In-Ga-Zn oxide (amorphous, 1:2:1 metal atomic ratio), In atom (bonded to 6 O; to 5 O without the defect; 3.18 Å from the defect) at interstitial H (charge -1; as a hydroxyl; nearest metals In at 2.7 Å, In at 2.9 Å, Ga at 3.1 Å, Ga at 3.2 Å and In at 3.2 Å)
functional: r2SCAN
remark: such values missed their lab check, which had only other elements; a learned potential made the glass; metals trap two of the electrons, and in HSE06 such forms are almost never as stable as charge +1; includes a lasting rearrangement of the glass
¹¹⁵In nuclear quadrupole coupling constant (C_Q): 201 MHz
ηQ: 0.66

rutile GeO2 (space group P42/mnm), Ir on Ge's site, net spin 1 μB at charge 0 and 0 μB at charge -1
functional: HISS
remark: such values missed their lab check
vertical optical emission energy, conduction band to defect, charge 0 before capture: 0.92 eV
vertical absorption energy for exciting an electron from the defect at charge -1 to the conduction band: 2.56 eV
vertical emission energy for recombination of a valence band hole with the defect in charge state -1: 2.48 eV
optical ionization energy (vertical) for hole detrapping from charge 0: 4.11 eV